Calculated properties

At the DFT-r2SCAN level, interstitial H near the interface of pseudomorphic Si on Si0.75Ge0.25(001) (d = 4.1 Å from interface 1 into Si0.75Ge0.25, q = +1: 2 Si neighbours, q = -1: 1 Si neighbours) (remark: one site in one model; a metastable level in HSE06; the same calculation in HSE06 missed its lab check) shows a Fermi level position above the Si0.75Ge0.25 VBM where the stable charge state changes between +1 and 0 of 0.42 eV and a Fermi level position above the Si0.75Ge0.25 VBM where the stable charge state changes between 0 and -1 of 0.20 eV. At the DFT-r2SCAN level, the Al_W substitutional defect at the (103) symmetric [010]-tilt grain boundary in C11b WSi2 (replacing W at the grain-boundary plane, solute density 1/1.00 nm⁻²) (remark: not checked against measurements) shows a solute segregation energy, referenced to a substitutional site in bulk WSi2 (negative values favour segregation) of 0.36 eV. At the DFT-r2SCAN level, an α-In2Se3-type In2S2Se monolayer ordered S-In-Se-In-S upward (in a form with sixfold metals and the middle anion centred (AbCaB), on its own relaxed lattice) (remark: not checked against measurements) shows a total-energy difference E − E(polar) of -15.40 meV per 5-atom cell. According to r²SCAN on HSE06 geometries, N replacing O next to Al replacing In in c-In2O3 (charge 0, spin 1/2, on the In site with 6 O at a mean 2.18 Å, about C1 symmetry, nucleus: O with 1 Al at 2.01 Å and 3 In at 2.21 to 2.26 Å, 2.68 Å from the atom with the most spin) has a ¹⁷O quadrupolar coupling constant C_Q of 2.13 MHz and a Voronoi spin population of the atom of 0.069 electrons. According to LC-ωPBE-D3(BJ)/SMD//B3LYP-D4, OH⁻ attack on a Ga(OH)F(H2O)-NHGa(OH)2(H2O) cluster representing GaN with Ga–N bond rupture in aqueous medium (reactants plus 3 explicit H2O, etchant conc. 1 M, hydrolysis route) (remark: this method missed its lab check; the change with temperature is unreliable; the metal has fewer neighbors than in many solids, so may react far more easily than its film; the metal may hold too few waters; ωB97M-V's barriers on metals are below measured ones; forms with a further bridge, which can be much lower, were left out) has a log10(k_Eyring/s⁻¹) per bond at 80 °C with 1 mol/L etchant of 4.2. According to r²SCAN+rVV10 on r²SCAN geometries, interstitial Ni in amorphous TiSi2O6 (+3 charge state, Fermi level at the middle of the gap, averaged over supercells using the most stable site in each) (remark: not checked against measurements; a learned potential made the glass; the glass settled further in some cells; charge or spin leaves the guest in some cells; an electronic state is unsure) has a solution energy with respect to elemental bulk Ni of 2.76 eV and an insertion energy relative to an isolated Ni atom of -2.09 eV. According to HSEsol, Ga replacing Si next to As replacing Si in α-quartz SiO2 (most stable geometry for each charge state) (remark: not checked against measurements) has a (+1/0) level relative to the valence band maximum of 0.44 eV, a pressure dependence of the (+1/0) level above E_V, d(E_T − E_V)/dP of 22 meV/GPa and a d(E_C − E_T)/dp, +1/0 level of 82 meV/GPa. At the ωB97M-V/SMD//B3LYP-D4 with 12 explicit outer waters level, the ligand-exchange equilibrium [NbO(C6H5O2)(OH)2(H2O)] + C6H6O2 ⇌ [Nb(C6H4O2)(C6H5O2)(OH)2(H2O)] + H2O in water (ligand, in any protonation state: catecholate) (remark: not checked against measurements, and ωB97M-V/SMD's mean absolute error on binding constants is 2.5 log units) shows a log10 equilibrium constant (25 °C) of 1.1 and a standard reaction free energy ΔG° at 25 °C of -6.0 kJ/mol. At the DFT-r2SCAN level, interstitial Ti in wurtzite GaN [P63mc] (charge +4) (remark: such values missed their lab check) shows an initial-state chemical shift of the nitrogen 1s binding energy for one atom 1.8 Å from the centre of the defect, referenced to the perfect lattice of 2.37 eV, an initial-state N 1s core-level binding-energy shift relative to the perfect crystal, averaged over 2 atoms 2.0 Å from the defect center of 2.51 eV, an initial-state N 1s core-level binding-energy shift relative to the perfect crystal, averaged over 2 atoms 2.3 Å from the defect center of 2.26 eV, an initial-state chemical shift of the nitrogen 1s binding energy for one atom 2.7 Å from the centre of the defect, referenced to the perfect lattice of 1.93 eV and an initial-state chemical shift of the nitrogen 1s binding energy for one atom 3.7 Å from the centre of the defect, referenced to the perfect lattice of 1.40 eV. According to DFT-r2SCAN, a Zn atom (bonded to 4 O; 3.61 Å from the defect) at an O vacancy (charge 0; the missing O was bonded to 1 Ga and 3 Zn; nearest metals Zn at 1.6 Å, Ga at 1.6 Å, Zn at 1.8 Å, Ga at 3.0 Å and Zn at 3.0 Å) in amorphous Ga-Zn oxide (Ga:Zn = 1:1) (remark: not checked against measurements; a learned potential made the glass; with the core hole its sign may differ) has an initial-state ΔBE(Zn 1s) vs. the Zn mean in the defect-free film of -0.31 eV and an initial-state Zn 1s core-level binding energy shift relative to the same atom in the defect-free structure of 0.05 eV. At the PBEsol (partly with r²SCAN force constants) + T-matrix and Boltzmann transport level, Gd replacing Ga in zinc indium gallium oxide (ZnInGaO4) [R3m] (charge-neutral defect, ordered configuration, averaged over crystal directions) (remark: the same calculation in r2SCAN missed its lab check; the real, disordered material conducts heat much less well) shows a phonon thermal conductivity at 300 K and a defect density of 1 × 10¹⁷ cm⁻³ of 22.7 W/(m·K), a lattice thermal conductivity at 300 K for a defect concentration of 1 × 10¹⁸ cm⁻³ of 22.7 W/(m·K), a lattice thermal conductivity (LTC) with 1 × 10^19 defects/cm^3 at T = 300 K of 21.9 W/(m·K), a lattice thermal conductivity at 300 K for a defect concentration of 1 × 10²⁰ cm⁻³ of 18.3 W/(m·K) and a κ_L at 300 K with 1 × 10²¹ defects/cm³ of 11.2 W/(m·K). According to DD-PBE0 on r²SCAN geometries, an interstitial Pt solute atom in hydrogen-containing amorphous silicon nitride (SiN:H, 20% H) (+2 charge state, Fermi level at the middle of the gap, averaged over supercells using the most stable site in each) (remark: not checked against measurements; the glass is a bond-switching model; the glass settled further in some cells; charge or spin leaves the guest in some cells; this method may prefer other sites) has an insertion energy relative to an isolated Pt atom of -1.63 eV. At the DFT (LDA) level, polar orthorhombic (Pca21) Hf0.75Zr0.25O2 with Ti on 6.25% of the cation sites (stress-free, one quasi-random Hf23Zr7Ti2O64 cell, single domain, axis 1 the long one and 3 along the polarization as counted from fluorite) (remark: not checked against measurements) shows a piezoelectric constant e33 of -1.59 C/m2, a piezoelectric constant e31 of -1.57 C/m2, a piezoelectric constant e32 of -1.59 C/m2, a piezoelectric constant e15 of -0.26 C/m2 and a piezoelectric constant e24 of 0.78 C/m2. At the HSE06 on r²SCAN geometries level, an O atom (bonded to 3 Ga; 2.50 Å from the defect) at an O vacancy with one H 2.0 Å away (charge -1; as H on metal; the missing O was bonded to 3 Ga; the metals nearest to the vacant site are Ga at 1.2 Å, Ga at 1.5 Å, Ga at 2.9 Å, Ga at 3.3 Å and Ga at 3.5 Å) in amorphous GaZnO_x (Ga/Zn = 5/1) (remark: such values missed their lab check; a learned potential made the glass; metals trap two of the electrons; includes a lasting rearrangement of the glass; the sign means little, as η is near 1) shows a NQCC C_Q for ¹⁷O of -5.15 MHz. At the optB88-vdW//rev-vdW-DF2 level, adsorbed CH2CH2OH on Mo(110) with preadsorbed I at 5.3 atoms/nm² (periodic surface cell of 1.12 square nanometres) (remark: the same calculation in rev-vdW-DF2 missed its lab check on clean surfaces) shows a formation energy (gas-phase references: CH4, H2O, H2) of 1.62 eV and a ΔΔE_ads vs. clean surface (positive = weaker binding) of 0.73 eV. At the DFT-PBEsol level, the band of the antisymmetric Mo-F stretch of F bonded to Mo (one mode per cell) at the reacting site after the step MoF6 → MoF5* + F* on pristine α-Al2O3(0001) (slab model with a cell area of 1.4 nm²) (remark: not checked against measurements; the product may have lower forms; less sure, as it couples to atoms that were held; rough, from few k-points) shows an IR intensity per cell summed over both in-plane directions of 230 km/mol.